Simulation summary

We ran GGA-PBEsol on a (010)-oriented surface of FeB-type titanium monosilicide (thickness t = 7.2 Å) and found that its work function is 4.01 eV.
When a (100)-oriented surface of güggenite (MgCu2O3) (thickness t = 6.1 Å) is calculated with GGA-PBE, the work function is 4.63 eV.
We ran LDA on the (10-10) surface of MoAl5 (space group P6322) (12.7 Å film) and found that its work function is 4.05 eV.
When a nanosheet of PdTa2Se5 is calculated with GGA-PBE, the work function is 4.98 eV.
When a (001)-oriented surface of PtNi2 (space group Immm) (thickness t = 15.5 Å) is calculated with GGA-PBEsol, the work function is 4.67 eV.
We ran r2SCAN+D3(BJ) on a nanosheet of Cd2AsI (space group P3m1) (3-layer slab) (remark: doubtful) and found that its work function is 4.34 eV.
We ran GGA-PBE on a (100)-oriented surface of CoAuSi2 (space group Pmn21) (thickness t = 5.3 Å) and found that its work function is 4.62 eV.
When a (0001)-oriented surface of elemental bismuth-I (thickness t = 19.2 Å) is calculated with GGA-PBEsol, the work function is 4.18 eV. When Bi (A7, R-3m) is measured, the work function is 4.36 eV (photoelectric).